Calculated properties

CHCHCCH* → C2H2* + CHC* on Ir(100) was studied in r2SCAN+rVV10//rev-vdW-DF2 (remark: the same calculation in rev-vdW-DF2 missed its lab check), where its activation energy from the adsorbed reactant equals 1.23 eV. Within optB88-vdW//rev-vdW-DF2, the reaction SiH3Cl* → SiH3* + Cl* on Si-terminated CoSi2(111) precovered with 1.8 PF3 per nm² (1.12 nm² cell) (remark: the same calculation in rev-vdW-DF2 missed its lab check on clean surfaces' barriers) is found to have an activation energy from the adsorbed reactant of 0.80 eV, a reverse activation barrier from the separately adsorbed products of 1.29 eV, an E_TS relative to the gas-phase reactant of 0.36 eV and a change in apparent activation energy relative to the clean surface, both measured from the gas phase of -0.11 eV. the reaction N2H4* → NH2NH* + H* on Mo(321) precovered with 1.2 PhEt per nm² (1.67 nm² cell, PhEt: ethylbenzene) was studied in RPBE//rev-vdW-DF2, where its activation energy from the adsorbed reactant equals 0.61 eV and its reverse activation barrier from the separately adsorbed products equals 1.71 eV. Within r2SCAN+rVV10//rev-vdW-DF2, the decomposition of adsorbed SiH3I to adsorbed SiH2I and adsorbed H on silicon-terminated HfSi(210) (indexed with b < c < a) (remark: the same calculation in rev-vdW-DF2 missed its lab check; the barrier may be far too high, as the path may not begin at the reactant's lowest pose; it probably has a faster way to split) is found to have an activation energy from the adsorbed reactant of 0.54 eV and an E_TS relative to the gas-phase reactant of -1.51 eV. the reaction chd* → cyclo[CH2CHCHCHCHCH]* + H* on Rh(111) precovered with 1.9 acac per nm² (1.57 nm² cell, acac: acetylacetonate, chd: 1,3-cyclohexadiene) was studied in rev-vdW-DF2 (remark: this method missed its lab check on clean surfaces' barriers), where its activation energy from the adsorbed reactant equals 0.24 eV. the reaction Al(EtCp)(CH3)2* → Al(EtCp)(CH3)* + CH3* on Al/Ru-terminated RuAl(110) was studied in rev-vdW-DF2 (remark: this method missed its lab check; an adsorbate's ring lies on the surface, and has nearly left its metal; the top lies below the separated reactants or products), where its activation energy from the adsorbed reactant equals -0.02 eV. N atom transfer from adsorbed CHCHN to the Al-terminated Ni2Al3(10-11) surface, leaving C2H2* was studied in RPBE//rev-vdW-DF2 (remark: the surface itself rearranges; a much lower path may exist), where its activation energy from the adsorbed reactant equals 1.26 eV. Within optB88-vdW//rev-vdW-DF2, CH2CN* → CHCN* + H*, Al/Cu-terminated η2-CuAl(001), axes b < c < a (remark: the same calculation in rev-vdW-DF2 missed its lab check) is found to have an activation energy from the adsorbed reactant of 1.15 eV. the reaction AlHBr2* → AlBr2* + H* on Al-terminated D023-ZrAl3(110) was studied in r2SCAN+rVV10//rev-vdW-DF2 (remark: the same calculation in rev-vdW-DF2 missed its lab check), where its activation energy from the adsorbed reactant equals 0.38 eV and its E_TS relative to the gas-phase reactant equals -2.14 eV. Within optB88-vdW//rev-vdW-DF2, the reaction Ti(CH3)2Cp2* → Ti(cyclo[CCHCHCHCH])(CH3)2(Cp)* + H* on Si-terminated C54-TiSi2(111) precovered with 8.8 Si per nm² (supercell area of 1.82 nm²) (remark: the same calculation in rev-vdW-DF2 missed its lab check on clean surfaces' barriers; a pose with a barely broken bond is lower; an adsorbed state may be short-lived; the search may have missed a lower arrangement of the layer) is found to have an activation energy from the adsorbed reactant of 0.92 eV. CH3OH(a) → CH2OH(a) + H(a) on Ru(10-15) precovered with 2.2 trimethylenemethane/nm² (1.35 nm² cell, tmm: trimethylenemethane) was studied in r2SCAN+rVV10//rev-vdW-DF2 (remark: the same calculation in rev-vdW-DF2 missed its lab check on clean surfaces' barriers; the layer rearranges into a lower form than its reference; the layer has a lower arrangement that the search missed; the barrier may be far too high, as the path may not begin at the reactant's lowest pose; counts from the reactant's rearranged layer; the top may be too high, as its layer is in a higher form than the reactant's; the search may have missed a lower arrangement of the layer), where its activation energy from the adsorbed reactant equals 0.66 eV and its reverse activation barrier from the separately adsorbed products equals 1.02 eV. Within r2SCAN+rVV10//rev-vdW-DF2, the elementary step SiH2OCH(CH3)2* → SiHOCH(CH3)2* + H* at the Si/Ti-terminated (0001) surface of Ti5Si3 (remark: the same calculation in rev-vdW-DF2 missed its lab check; run without spin, with rev-vdW-DF2's change with spin added; the program warned about an electronic state; the barrier may be too low, as DFT didn't follow the whole path) is found to have an activation energy from the adsorbed reactant of 0.72 eV. Within RPBE//rev-vdW-DF2, the elementary step CH2CH* → CH2C* + H* at the Hf/N-terminated (100) surface of HfN is found to have an activation energy from the adsorbed reactant of 1.44 eV. Within rev-vdW-DF2, the reaction NiCp(NO)* → Ni(cyclo[CCHCHCHCH])(NO)* + H* on Ni-terminated δ-Ni2Si(100) (axes b < a < c) precovered with 22.9 Ni per nm² (supercell area of 1.05 nm²) (remark: this method missed its lab check on clean surfaces' barriers; the program warned about an electronic state) is found to have an activation energy from the adsorbed reactant of 0.85 eV, an E_TS relative to the gas-phase reactant of -2.93 eV and a change in apparent activation energy relative to the clean surface, both measured from the gas phase of -1.07 eV. Within rev-vdW-DF2, the reaction Pt(CH3)3(Cp)* → Pt(CH2)(CH3)2(Cp)* + H* on Si-terminated PtSi(011) (axes b < a < c) precovered with 3.8 N(CH3)2 per nm² (supercell area of 1.58 nm²) (remark: this method missed its lab check on clean surfaces' barriers) is found to have an activation energy from the adsorbed reactant of 1.67 eV and an E_TS relative to the gas-phase reactant of 1.16 eV. Cl loss from SiCl2* to give SiCl* and Cl* on the Si-terminated (110) facet of Mo3Si already carrying 11.8 O adatoms per nm² (supercell area of 1.35 nm²) was studied in rev-vdW-DF2 (remark: this method missed its lab check on clean surfaces' barriers; the surface itself rearranges; the layer rearranges into a higher form than its reference, and a lower one may exist; the layer has a lower arrangement that the search missed; the saddle has no imaginary mode on a rigid slab), where its activation energy from the adsorbed reactant equals 0.46 eV.